DFT results

amorphous ternary oxide containing gallium and zinc in a mole ratio of 1 to 2, O atom (bonded to 4 Zn; 2.68 Å from the defect) at an O vacancy holding two H (charge 0; as two H on metals; the missing O was bonded to 1 Ga and 3 Zn; nearest metals Ga at 1.7 Å, Zn at 2.2 Å, Zn at 2.4 Å, Zn at 2.5 Å and Zn at 3.3 Å) / HSE06 on r2SCAN geometries (remark: such values missed their lab check; a learned potential made the glass; includes a lasting rearrangement of the glass) / nuclear quadrupole coupling constant C_Q of ¹⁷O 3.17 MHz
cleavage of fluorine from surface-bound SiF2I, with SiFI and F both staying adsorbed, on Mo5Si3(110) terminated by silicon / RPBE//rev-vdW-DF2 (remark: not checked against measurements) / reaction energy relative to isolated adsorbed species, without coadsorbate interactions -0.06 eV
HfZrO4 (Pc, no. 7), defect pair of a H interstitial defect and an Al substitutional on Hf, polar orthorhombic phase, Hf and Zr in alternate (001) planes, charge +1, spin 1/2, about C1 symmetry, nucleus: Zr with 7 O at 2.04 to 2.29 Å, 2.28 Å from the atom with the most spin / PBEsol on HSE06 geometries (remark: a lower, rearranged state exists) / CQ(⁹¹Zr) -30.4 MHz / Voronoi spin population of the atom -0.007 electrons
AlGaTe3 monolayer, α-In2Se3 structure, tellurium-aluminum-tellurium-gallium-tellurium from the bottom, the polar form is the one with its fourfold metal below, in a form with sixfold metals and the middle anion centred (AbCaB), on its own relaxed lattice / r2SCAN+rVV10 (remark: not checked against measurements; the gap closes away from the polar form, so it's sensitive to the k-mesh; the polar form is unstable) / relative energy (polar phase set to zero) 122.97 meV per 5-atom cell
rearranged form of amorphous SiO2 with F, one impact of a neutral 25 eV Kr atom, incident along the normal, on a line that passes 0.56 Å from F 1.4 Å below the top and 0.92 Å from Si 2.3 Å below the top, slab at 0 K, depths below the host's highest atom, negative above it / r2SCAN molecular dynamics (remark: one trajectory, not a mean; a learned potential made the glass) / nearest-neighbor distance dNN of the projectile at 1.3 fs 3.38 Å / nearest-neighbor distance dNN of the projectile at 9.8 fs 2.74 Å / nearest-neighbor distance dNN of the projectile at 18.5 fs 2.15 Å / nearest-neighbor distance dNN of the projectile at 28 fs 1.84 Å / nearest-neighbor distance dNN of the projectile at 41.2 fs 2.04 Å / nearest-neighbor distance dNN of the projectile at 57.6 fs 2.07 Å
N on O's site near the interface of SiO2 on Si(001), 0.3 Å into the Si from interface 2, at a site bonded to 2 Si / hybrid DFT (HSE06) (remark: one site in one model; shallow levels aren't counted; includes a wider rearrangement of the stack; its depth differs with its charge) / stable defect charge at EF − EV = 0, with EV that of Si 1 e / stable charge state with the Fermi level at the conduction band minimum of Si -1 e
wurtzite GaN with Ca on 8.33% of the cation sites and Si on 8.33% of the cation sites, (0001) film at +2% biaxial strain, one quasi-random Ga40Ca4Si4N48 cell, lowest unconstrained path found for polarization reversal in 48 formula units / HSE06 on r2SCAN+rVV10 geometries (remark: not checked against measurements) / ferroelectric switching energy barrier 82.7 meV per formula unit
non-crystalline In–Ga–Zn oxide with [In]:[Ga]:[Zn] = 5:1:3, O atom (of those within 4 Å) whose 1s level changes most at an O vacancy (charge 0) / r2SCAN with half a core hole (remark: such values missed their lab check; a learned potential made the glass; some sites may ionize in a larger cell; some sites aren't minima in HSE06) / mean O K-edge centroid energy for 21 sites (528–548 eV window, 1 eV broadening, calibrated against the experimental ZnO peak) 538.54 eV / O K-edge absorption centroid (528–548 eV, 1 eV broadening, calibrated to the measured ZnO peak, minimum over 21 sites) 538.00 eV / centre of gravity of the oxygen K-edge X-ray absorption from 528 to 548 eV, with 1 eV broadening and the energy scale set by the measured ZnO peak, largest of 21 site values 539.18 eV / 1σ spread of the O K-edge absorption centroid over 21 sites 0.33 eV / center of gravity of the O K-edge absorption between 528 and 548 eV, averaged over the 6 sites with 2 In and 1 Ga nearest neighbors (1 eV broadening, calibrated against the experimental ZnO peak) 538.54 eV / center of gravity of the O K-edge absorption between 528 and 548 eV, averaged over the 5 sites with 3 In and 1 Zn nearest neighbors (1 eV broadening, calibrated against the experimental ZnO peak) 538.22 eV
ZnCl adsorbed on Ru(0001) already carrying 15.7 Zn adatoms per square nanometre, 1.02 nm² cell / RPBE//rev-vdW-DF2 (remark: the same calculation in rev-vdW-DF2 missed its lab check on clean surfaces) / formation energy w.r.t. Zn(s) + HCl(g) + H2(g) -0.76 eV
clean InP(110) surface, etch step *PH2 + *PH → *P + PH3(g) (PH3 forming from PH2 and a neighbouring PH; once the site has reacted with 3 HBr), 1.47 nm² cell / RPBE//r2SCAN+rVV10 (remark: not checked against measurements; other bonds change too; the initial surface may have a lower form; the reference surface relaxed to a lower form) / net reaction energy after product desorption 1.10 eV / ΔE_rxn (separated products, best site found) 0.44 eV
F-terminated bixbyite In2O3(111) (3.4 F nm⁻²), ligand transfer F* + Al(CH3)3 → CH3* + AlF(CH3)2, which hands CH3 to a top In atom (originally bonded to 3 O and 3 F; already with 2 CH3 in place of as many F; already 2.7 Å from its original site), 1.78 nm² cell / rev-vdW-DF2//r2SCAN+rVV10 (remark: r2SCAN+rVV10 missed its lab check on barriers; a higher saddle may lie on the way; other bonds change too; the reagent may bind far more strongly at the surface's O) / max_(i<j) (Ej − Ei) along the reaction path, including desorption 2.33 eV
reactant complex of the gas-phase protolysis Cu(iPr-amd) + (CH3)2NNH2 → Cu(CH3N(CH3)NH) + HiPr-amd, singlet; HiPr-amd: N,N'-diisopropylacetamidine, iPr-amd: N,N'-diisopropylacetamidinate / ωB97M-V//ωB97X-D3(BJ) (remark: not checked against measurements) / 298 K enthalpy referenced to the isolated reactants -129.7 kJ mol⁻¹